Ba2OSe (P4/nmm); HSE06; computed least direct gap: 3.03 eV
antifluorite Li2Se (Fm-3m); HSE06; computed least direct gap: 4.39 eV; computed band gap with spin-orbit coupling: 3.68 eV